First-principles data

Compound	Symmetry	Case	Functional	Atomic volume [Å³/atom]
TaWN2	P3m1	+2% uniaxial strain along [0001]	LDA	12.0
hafnium titanate (HfTiO4)	Pmn2_1	-	PBE	11.7
As1 Ba1 Ni2 P1	I4mm	-	LDA	17.9
As1 In3 P2	C222	-	PBE	27.3
Al1 Cu1 Pt2	P4/mmm	-1.5% [110] uniaxial strain	LDA	13.2
Cs1 Lu1 O6 Sn2	I-42m	-	PBEsol	13.4
half-Heusler TiPtGe	-	-	PET-MAD-S 1.6 (machine-learned potential)	17.5
indium suboxide (In2O)	Pn-3m	-	PBEsol	21.2
TaW3	Ama2	-	MACE-MPA-0 (machine-learned potential)	16.7
O5 Ti1 W1	I4mm	8 GPa	PBEsol	16.3
Al3 Ga2 In1 Sb6	Pm	-	PBEsol	29.8
N3 Nb1 Ta1 Ti1	Imm2	-	LAK	10.6